With LAK ΔSCF on r2SCAN geometries, we obtain for an O atom (neighbours Ga at 1.84 Å (which has 4 O), Ga at 1.89 Å (4 O), Zn at 2.01 Å (5 O)) in amorphous InGaZnO_x (In/Ga/Zn molar ratio 1/3/6) (defect-free, quenched sample 5) (remark: not checked against measurements; a learned potential made the glass) a ΔBE(O 1s) relative to the O mean in the defect-free film of 0.37 eV.
With r2SCAN ΔSCF on HSE06 geometries, we obtain for an O atom (bonded to 2 Si at 1.69 to 1.73 Å and 1 Al at 1.92 Å; 5.0 Å from the defect's centre; 2.6 Å into the amorphous SiO2 from the interface) at an O vacancy (charge +2; 0.5 Å into the amorphous Al2O3 from the interface) in a stack of bilayer of a-Al₂O₃ on top of a-SiO₂ (remark: atoms' shifts narrowly missed their lab check; one small model of the interface; includes a wider rearrangement of the stack; includes this model's interface dipole) a ΔEB(O 1s) referenced to the average line position inside the a-Al₂O₃ layer without the defect of 2.87 eV.
Calculations on an O atom (bonded to 4 Hf at 2.08 to 2.25 Å; 2.6 Å from the defect's centre; 5.1 Å into the monoclinic HfO2 from the interface) at an O vacancy (charge -2; 5.9 Å into the monoclinic HfO2 from the interface) in a stack of monoclinic HfO2(001) on amorphous SiO2 with PBEsol ΔSCF on HSE06 geometries (remark: atoms' shifts narrowly missed their lab check; one small model of the interface) yield a change in the same atom's O 1s binding energy on introducing the defect of -0.27 eV, an initial-state O 1s binding energy shift relative to the same atom in the defect-free structure of -0.14 eV and an O 1s ΔBE, final-state part (with defect minus without, same atom) of -0.13 eV.
With r2SCAN ΔSCF, we obtain for an O atom (bonded to 1 Zr at 2.02 Å and 3 Ti at 2.09 to 2.11 Å; 3.0 Å from the defect's centre; 1.1 Å outside the electrode's outer plane that the polarization points towards) at interstitial N (1.4 Å outside the electrode's outer plane that the polarization points towards) in a stack of TiN(111)/Hf₀.₅Zr₀.₅O₂/TiN(111) heterostructure with an orthorhombic Hf₀.₅Zr₀.₅O₂ layer (remark: atoms' shifts narrowly missed their lab check; one small model of the interface; the stack's own moments are left out; the shift's zero is unsure by a few tenths of an eV) an O 1s core-level binding-energy shift relative to the mean line 3 to 5.5 Å from the metal in the defect-free orthorhombic Hf₀.₅Zr₀.₅O₂ of -0.33 eV.
With r2SCAN ΔSCF, we obtain for an O atom (neighbours Zn at 1.97 Å (which has 4 O), In at 2.10 Å (5 O), Zn at 2.10 Å (4 O), In at 2.33 Å (6 O); 1.61 Å from the defect) at an O vacancy (charge +2; the missing O was bonded to 1 In and 2 Zn; nearest metals Zn at 2.0 Å, Zn at 2.1 Å, In at 2.3 Å, Zn at 3.2 Å and In at 3.6 Å) in non-crystalline In-Zn oxide of metal composition In:Zn = 5:1 (remark: not checked against measurements; a learned potential made the glass; without the cell's charged background, about 0.2 eV higher per unit of positive charge) a ΔBE(O 1s) relative to the O mean in the defect-free film of 0.38 eV.
Calculations on an O atom (bonded to 1 Ga at 1.92 Å, 2 Zn at 2.09 to 2.12 Å and 1 In at 2.17 Å; 2.8 Å from the defect's centre; 4.4 Å into the amorphous InGaZnO4 from the interface) at an O vacancy (charge 0; 2.2 Å into the amorphous InGaZnO4 from the interface) in a stack of bilayer of a-SiO₂ on top of a-InGaZnO₄ with r2SCAN ΔSCF on HSE06 geometries (remark: atoms' shifts narrowly missed their lab check; one small model of the interface) yield a ΔEB(O 1s) referenced to the average line position inside the a-InGaZnO₄ layer without the defect of 0.30 eV.
Calculations on an O atom (bonded to 2 Ga at 1.84 to 1.93 Å and 1 Hf at 2.14 Å; 3.2 Å from the defect's centre; 0.6 Å into the amorphous InGa3Zn2O8 from the interface) at a Ga vacancy with added H (charge -2; 3.0 Å into the amorphous InGa3Zn2O8 from the interface) in a stack of amorphous HfO2 on amorphous InGa3Zn2O8 with PBEsol ΔSCF on HSE06 geometries (remark: atoms' shifts narrowly missed their lab check; one small model of the interface; includes a wider rearrangement of the stack; an unsure alignment) yield a ΔEB(O 1s) referenced to the average line position inside the a-InGa₃Zn₂O₈ layer without the defect of -0.35 eV, an O 1s initial-state shift with respect to the average binding energy in the interior of the amorphous InGa₃Zn₂O₈ without the defect of -0.49 eV and a final-state term in ΔEB(O 1s), taking the interior mean of the defect-free amorphous InGa₃Zn₂O₈ as zero of 0.14 eV.
Calculations on an O atom (bonded to H and C, and to Hf of the surface; donating an H bond to O) of intact adsorbed MeOH on hydroxylated monoclinic HfO₂(001) surface (7.6 bridging OH/nm²) (coverage 0.95 per nm²) with r2SCAN ΔSCF on r2SCAN+rVV10 geometries (remark: not checked against measurements) yield an O 1s BE shift from O bonded to H and C in methanol vapor of -0.34 eV, an initial-state part of the O 1s shift (relative to O bonded to H and C in gaseous MeOH) of 1.73 eV and a final-state (screening) part of the O 1s shift (relative to O bonded to H and C in gaseous MeOH) of -2.07 eV.